Computed values

crystal; symmetry; theory; result; expt.
LiSiON; Pca21; HSE06; theoretical least direct gap 7.21 eV; -
NaTaO3; R-3; HSE06; "theoretical least direct gap 6.40 eV; theoretical band gap with spin-orbit coupling 6.34 eV"; NaTaO3 (perovskite, Pnma): band gap 4.0 eV (powder, solid-state synthesis at 850 °C)
orthorhombic Sr3Al2N4; Pnna; HSE06; theoretical least direct gap 3.08 eV; -
rhombohedral ScGa3O6; R3; r2SCAN; theoretical least direct gap 4.28 eV; -